Calculated properties

Zn3Cd2STe4 [R3m]
functional: Stillinger-Weber (force field)
compression modulus: 52 GPa

CaPb4Te5 [I4/m]
functional: PET-OMat-S (machine-learned potential)
compression modulus: 39 GPa

Bi2NiCoZr2 [P-4m2]
functional: MACE-MPA-0 (machine-learned potential)
compression modulus: 132 GPa

Pd6AlTe [P4/mmm], in the unit cell of ScPd6Te
functional: DFT (r2SCAN)
compression modulus: 129 GPa

Mg2Pt2ZnIn [P-4m2]
functional: hybrid DFT (HSE06)
compression modulus: 86 GPa

Al4CuNiCo2 [Amm2]
functional: PET-OMat-S (machine-learned potential)
compression modulus: 154 GPa

Pt7LuCa2P3 [I-4m2]
functional: DFT (r2SCAN)
compression modulus: 159 GPa

ScSe [P6_3/mmc], in the unit cell of ScTe
functional: DFT-PBEsol
compression modulus: 31 GPa

Y2MgTe4 [R-3m], in the unit cell of MgBi2Te4
functional: rev-vdW-DF2
compression modulus: 28 GPa

AlZn2Hf5 [I4/mmm]
functional: DFT-PBEsol
compression modulus: 117 GPa

SiSe2 [I-42d]
functional: rev-vdW-DF2
compression modulus: 26 GPa

AuNiLa2Ge4 [Amm2]
functional: SevenNet-0 (machine-learned potential)
compression modulus: 88 GPa

Mo3Nb [Immm]
functional: MACE-MPA-0 (machine-learned potential)
compression modulus: 291 GPa

Al4AgNiCo2 [Pmm2], in the unit cell of Co2NiCuAl4
functional: DFT (r2SCAN)
compression modulus: 221 GPa

CdLaPO [R-3m]
functional: DFT (r2SCAN)
compression modulus: 86 GPa

BaB6 [Pm-3m]
functional: DFT (r2SCAN)
compression modulus: 150 GPa

Al2Ga2P3Sb [Cm]
functional: GFN1-xTB (tight binding)
compression modulus: 69 GPa

WCo2Si3 [P-4m2]
functional: MACE-MPA-0 (machine-learned potential)
compression modulus: 196 GPa

Mn2HgC [R-3m]
functional: PET-OMat-S (machine-learned potential)
compression modulus: 102 GPa

Zn4O3S [I-42m]
functional: MACE-MPA-0 (machine-learned potential)
compression modulus: 97 GPa

C3H3ClN2O3 [P2_1/m]
functional: r2SCAN+D3(BJ)
compression modulus: 11 GPa

HgPtF6 [R-3]
functional: SevenNet-l3i5+D3(BJ) (machine-learned potential)
compression modulus: 39 GPa

Li2GeO3 [Cc]
functional: SevenNet-l3i5 (machine-learned potential)
compression modulus: 67 GPa

PdIn [Cmcm]
functional: PET-MAD-S 1.6 (machine-learned potential)
compression modulus: 104 GPa